DFT results

Crystal	Symmetry	System	Functional	Remark	Magnetic moment [μB/atom]
Hf$_2$Co$_6$B	-	(111) slab, about 9 Å thick (on the ordered crystal's own axes), with Fe for the outermost Co	hybrid DFT (HSE06)	-	1.05
MoIr	-	(110) film, about 10 Å thick ({100} on the underlying cubic axes), with Co for the outermost Ir	PBEsol+SOC	doubtful	0.12
Mn$_2$Fe	C2/m, no. 12	(100) surface, 13.0 Å film	DFT (PBEsol)	doubtful	0.07
MnFe2F8	I-42m	(101) surface, 13.0 Å film	LDA+U	not the ground state	1.36
Fe$_{10}$CoNi	P$\bar{1}$, no. 2	-	DFT (PBEsol)	doubtful: it relaxed to a cell whose proportions differ from the given one's by over 8%	2.23
WMo$_2$Co$_2$	I4mm, no. 107	(110) surface, 10.9 Å film	N12	-	0.21
LiMgPdSn-type TiFeCoSn	-	-	DFT (r2SCAN)	doubtful	0.46
FeTi$_2$Si$_2$	P4/mbm, no. 127	(100) surface, 12.0 Å film	DFT (r2SCAN)	doubtful	0.32
Rb$_2$NiBr$_5$	I4mm, no. 107	(100) surface, 11.1 Å film	hybrid DFT (HSE06)	-	0.12
VPd$_5$	Cmmm, no. 65	(100) surface, 3.8 Å film	DFT (PBEsol)	-	0.09
Y$_2$NiF$_8$	C2/m, no. 12	(110) surface, 5.5 Å film	r2SCAN+rVV10	-	0.18
MnPt3	P63/mmc	(0001) surface, 6.8 Å film	DFT (PBEsol)	-	1.09